Simulation summary

Q: What does GLLB-SC give for ordered Hf0.25Zr0.25Ti0.5O2 [No. 8] (remark: doubtful)?
A: The directional harmonic mean hole mass ⟨1/mh*⟩⁻¹ is 1.161 mₑ.

Q: What does r²SCAN+rVV10 give for Ni8As2P [No. 12] (+1.6% biaxial strain in the (001) plane)?
A: The calculated band gap Eg is 0.0 eV.

Task: estimate the PBEsol result for Ag2ScTlS4 [No. 82].
Answer: calculated band gap Eg 0.8 eV

Task: estimate the vdW-DF-C09 result for HgGaC4N4S4 [No. 82].
Answer: near-Fermi-level density of states (DOS, window half-width ≈ 0.4 eV) 0.196 states/eV per atom

Task: estimate the PBEsol result for RuO2 [P42/mnm].
Answer: density 7.160 g/cm³, ⟨dNN⟩ 1.934 Å, unit-cell edge length a 4.466 Å, cell length c 3.094 Å and average Ru-site bond length (6 nearest neighbors) 1.960 Å
Experimentally, it has a density of 6.97 g/cm³ (tetragonal, relative density) and a = 4.519, c = 3.116 Å (tetragonal, TiO2 type).

Q: What does MACE-MPA-0 (machine-learned potential) give for Ba2CuInO3S [No. 129]?
A: The lowest q = 0 optical phonon frequency ν_opt (minus sign if imaginary) is -39.28 cm^-1.

Task: estimate the r2SCAN result for Pd6Si [No. 123].
Answer: formation energy from the elements -0.4 eV atom⁻¹

Task: estimate the PBEsol+SOC result for CrPt [P4/mmm].
Answer: near-Fermi-level density of states (DOS, window half-width ≈ 0.4 eV) 0.929 states/eV per atom, maximum atom-resolved spin moment 1.865 μB and maximum absolute local orbital moment 0.011 μB
Experiment gives CrPt (CuAu (L1_0) type, P4/mmm) an ordered moment of 2.24 μB (for Cr, 298 K, neutron diffraction).